| formula | case | method | remark | energy relative to AcBbA BcCaB stacking [meV per unit cell] | interlayer spacing between the facing atomic planes [Å] |
|---|---|---|---|---|---|
| bilayer of α-In2Se3 (fourfold side down) on α-In2Se3 (fourfold side up) midway between AcBbA BcCaB and AcBbA CaAbC stacking | biaxial strain of -1%, stacking sequence read from the bottom up, capital letters denote anions | optB86b-vdW | not checked against measurements; a layer's own planes slip at some shifts, so it may keep its form only by symmetry; sensitive to the choice of valence shells | 19.45 | 3.187 |
| a bilayer of α-In2Se3-type Ga2S3 (fourfold side down) on α-In2Se3-type Ga2S3 (fourfold side up) midway between AcBbA BcCaB and AcBbA CaAbC stacking | sites lettered from the bottom, anions in capitals | r2SCAN+rVV10 | not checked against measurements | 14.25 | 3.305 |